First-principles data

SiHCl₃ adsorbate on a clean InP(110) substrate, coverage 0.68 per nm², reacted: split into SiHCl2 (on P) and Cl (on In), 1 Si-Cl bond opened / ωB97M-V//r²SCAN+rVV10 (remark: the same calculation in r2SCAN+rVV10 missed its lab check; other products may be lower) / reactive adsorption energy E_ads vs. gas-phase adsorbate (more negative = stronger binding) -1.53 eV
hafnon (HfSiO₄), Bi incorporated on the Hf sublattice, net spin 0 μB at charge +1 and 1 μB at charge 0 / DFT (r2SCAN) (remark: such barriers missed their lab check, and real ones can be far lower) / classical hole-capture energy barrier from the crossing of the configuration-coordinate curves, initial charge 0 0.02 eV / hole capture barrier from Marcus theory (initial charge state 0) 0.01 eV
O₂ on As-S-dimer-terminated GaAs(100) with (2×2) periodicity, coverage 0.78 per nm², intact / r²SCAN+rVV10 (remark: at best metastable, as a reacted form is lower in r2SCAN+rVV10; a bond of the surface opens) / net QTAIM charge of the adsorbate -1.27 e / adsorption-induced vacuum level shift 0.05 eV / size of the Hirshfeld-partitioned spin moment on the adsorbed species 0.00 μB
alpha-Al₂O₃, pair made of C incorporated on the Al sublattice and Si incorporated on the Al sublattice, charge -1, spin 1/2, about C1 symmetry, nucleus: C with 2 O at 1.41 to 1.43 Å and 1 Si at 1.79 Å, part of the defect and with the most spin / r²SCAN on HSE06 geometries / spin density integrated over the atom's Voronoi cell 0.708 electrons
the reaction MoI4* + H* → MoI3* + HI* on Si-terminated hexagonal MoSi2(10-11) / r²SCAN+rVV10//rev-vdW-DF2 (remark: the same calculation in rev-vdW-DF2 missed its lab check; the surface itself rearranges; the path's real top is probably higher; only an estimate, as no saddle converged; further bonds break past the saddle) / activation barrier from reactants adsorbed at infinite separation 1.31 eV
reaction Al(Me-amd)(C₂H₅)* → Al(C₂H₅)* + Me-amd* on Al-terminated NiAl(100), Me-amd: N,N'-dimethylacetamidinate / rev-vdW-DF2 (remark: this method missed its lab check) / intrinsic activation energy of the surface step, from the adsorbed reactant 0.80 eV
amorphous In-Ga-Zn-O (In:Ga:Zn = 2:3:1), In atom (bonded to 5 O; 2.18 Å from the defect) at an O vacancy (charge +2; the missing O was bonded to 1 In and 2 Ga; nearest metals Ga at 2.2 Å, In at 2.2 Å, Ga at 2.8 Å, Zn at 3.0 Å and In at 3.1 Å) / DFT (r2SCAN) (remark: such values missed their lab check, which had only other elements; a learned potential made the glass) / ¹¹⁵In quadrupolar coupling constant C_Q 330 MHz / asymmetry parameter η of the electric field gradient tensor 0.89
adlayer of C₂H₅ on Al/Cu-terminated η2-CuAl(001) (axes b < c < a), 1.23 nm² cell / rev-vdW-DF2 (remark: not checked against measurements; the surface itself rearranges; a forced packing, past saturation) / integral formation energy per adsorbate at 8.9 nm⁻², CH₄(g)/H₂(g) references 1.53 eV
near-interface In_Si in an a-SiO₂/a-InGaZnO₄ stack, 5.8 Å into the amorphous SiO2 from interface 2, at a site bonded to 4 O / HISS (remark: one site in one model; a metastable level in HSE06; the same calculation in HSE06 missed its lab check) / defect level (0/-1) above EV of a-InGaZnO₄ 1.29 eV
monoclinic HfO2 (space group P21/c), C on O's site next to a vacancy of O, on the O site with 4 Hf neighbours at a mean 2.20 Å and the O site with 3 Hf neighbours at a mean 2.08 Å, net spin 1 μB at charge +1 and 0 μB at charge 0 / DFT (r2SCAN) (remark: one charge is never the lowest (negative U); the host also self-traps holes; such barriers missed their lab check, and real ones can be far lower) / classical hole-capture energy barrier from the crossing of the configuration-coordinate curves, initial charge 0 0.15 eV / hole capture barrier from Marcus theory (initial charge state 0) 0.11 eV
gas-phase proton-transfer reaction WOF₄ + CH₃SH → WO(CH₃S)F₃ + HF / transition-state theory with Eckart tunneling on ωB97M-V//ωB97X-D3(BJ) (remark: this method missed its lab check on rates) / log10 of the high-pressure-limit rate constant (cm³ molecule⁻¹ s⁻¹) at 100 °C -20.5 / log10 of the high-pressure-limit rate constant (cm³ molecule⁻¹ s⁻¹) at 200 °C -19.1 / log10 of the high-pressure-limit rate constant (cm³ molecule⁻¹ s⁻¹) at 300 °C -18.2 / log10 of the high-pressure-limit rate constant (cm³ molecule⁻¹ s⁻¹) at 400 °C -17.5
non-crystalline In-Ga oxide of metal composition In:Ga = 1:5, O atom (bonded to 2 In and 2 Ga at 1.89 to 2.57 Å), defect-free, quenched sample 7 / HSE06 on r²SCAN geometries (remark: such values missed their lab check; a learned potential made the glass) / C_Q (e²qQ/h) of ¹⁷O -5.04 MHz
gas-phase reaction of RhH(PF₃)₃ with HI giving the oxidative-addition product RhH₂I(PF₃)₃ / PW6B95-D3(BJ)//ωB97X-D3(BJ) (remark: the same calculation in ωB97M-V missed its lab check on transition metals' reaction enthalpies) / heat of reaction ΔH at 298 K -101.0 kJ mol⁻¹
α-cristobalite SiO₂(101) surface with 4.9 single silanol groups per nm², band of the bend of OH bonded to Hf (mixed with the torsion of OH bonded to Si; one mode per cell) at the reacting site after the step Hf-O-H* + AlMe3 → Hf-O-AlMe2* + CH4 (earlier: HfCl4 binds at O-H and loses Cl as HCl, then H2O replaces the grafted group's Cl with OH, releasing HCl (three times)), 1.6 nm² cell / r²SCAN+rVV10 (remark: the product may have lower forms; less sure, as it couples to atoms that were held) / band composition (share of the assigned motion) 61 %
Si₂N₂O (space group Cmc2₁), Ni interstitial defect, in the lowest form on its migration path / DFT (r2SCAN) (remark: a rival form or path lies close; not checked against measurements) / V_rel (q = 0) -0.7 Å3
ZrSiO₄ (space group I4₁/amd), diffusion of interstitial As, path: the lowest for long-range travel along one line, charge +3 / DFT (PBEsol) (remark: a rival form or path lies close; not checked against measurements) / lowest principal value of the migration dipole tensor, P_saddle − ⟨P_ground⟩ with the ground state averaged over its orientations (positive when it dilates the lattice) -4.2 eV / intermediate principal value of the saddle-point elastic dipole tensor relative to the orientation-averaged ground state (positive = expansive) -2.0 eV / highest principal value of the activation elastic dipole tensor (saddle point minus orientation-averaged ground state, positive for expansion) 3.9 eV
OH-terminated 4H-SiC(0001), one OH per outermost Si atom, ordered monolayer of the silanetriol C6H8O3Si (O-H* + R-Si(OH)3 → O-Si(OH)2R* + H2O, R = phenyl), 3.49 molecules per nm², 2 per cell / rev-vdW-DF2 (remark: this kind of calculation missed its lab check; on the hexagonally stacked one of this polytype's two terraces; such tilts were far too large; the silanes aren't cross-linked) / tail tilt ⟨θ⟩ from the surface normal 36 deg
gas-phase dissociative ionization e⁻ + Pt(CO)₂(py) → Pt(CO)₂⁺ + pyridine + 2 e⁻, py: pyridine / B2GP-PLYP-D3(BJ)//ωB97X-D3(BJ) (remark: not checked against measurements) / thermodynamic threshold energy at 0 K 9.90 eV
t-Hf₀.₅Zr₀.₅O₂ (112) slab in vacuum (P42/nmc, 7 cation layers), indexed on a 3.6 × 3.6 × 5.2 Å cell, Hf and Zr in alternate planes, bare / HSE06 on r²SCAN+rVV10 geometries (remark: not checked against measurements; it may have no barrier to the lower form; only metastable) / surface energy σ (mean of both faces) 1.50 J/m² / absolute electrostatic potential energy difference between the vacuum regions on either side of the slab 0.14 eV
Al8SbAs7 (space group F-43m), interstitial C, an ordered alloy / hybrid DFT (HSE06) (remark: a lower state may be missing; this method missed its lab check on levels) / ZPL position for hole capture by a center of charge -1 1.32 eV / reorganisation energy λ for hole capture by a centre of charge -1 0.90 eV / mean phonon energy ħω for hole capture at q = -1 26 meV / classical activation barrier to radiationless hole capture at a centre of charge -1 0.05 eV
single Mg adatom at a densely packed step edge of Nb(110) / transition-state theory on r²SCAN+rVV10 with PBEsol's prefactor (remark: this method missed its lab check on barriers; the program warned about an electronic state; the slab's magnetism may be an artefact; the prefactor is assumed, and may be tenfold off) / Γex per path for step descent at 25 °C 5.6e-06 s⁻¹ / Γex per path for step descent at 100 °C 0.018 s⁻¹ / Γex per path for step descent at 250 °C 180 s⁻¹ / Γex per path for step descent at 400 °C 30000 s⁻¹
atomic H adsorbed on Ru(10-15) precovered with 1.8 dmpd per nm², 1.69 nm² cell, dmpd: 2,4-dimethylpentadienyl / RPBE//rev-vdW-DF2 (remark: the same calculation in rev-vdW-DF2 missed its lab check on clean surfaces) / ΔE_form, H₂(g) reference -0.58 eV
non-crystalline In-Zn oxide of metal composition In:Zn = 1:2, O atom (neighbours Zn at 1.98 Å (which has 4 O), Zn at 2.00 Å (5 O), In at 2.21 Å (6 O), In at 2.36 Å (6 O)), defect-free, quenched sample 7, 1 eV broadening, energy scale calibrated to ZnO's measured peak / r²SCAN with a full core hole (remark: such values missed their lab check; a learned potential made the glass) / E_onset (O K-edge, σ = 0.25 Mb) 531.53 eV / center of gravity of the O K-edge absorption from 528 to 548 eV 538.21 eV / O K-edge NEXAFS peak position (1st of 3) 533.0 eV / energy of the 2nd of 3 maxima in the oxygen K-edge X-ray absorption spectrum 537.3 eV / energy position of peak 3 of 3 in the O K-edge absorption spectrum 544.7 eV
the reaction Si3H8* → SiH3SiHSiH3* + H* on Co/Si-terminated CoSi(100) precovered with 2.6 acac per nm², 1.56 nm² cell, acac: acetylacetonate / RPBE//rev-vdW-DF2 (remark: an adsorbate has partly split; it may split as it lands) / intrinsic activation energy of the surface step, from the adsorbed reactant 0.27 eV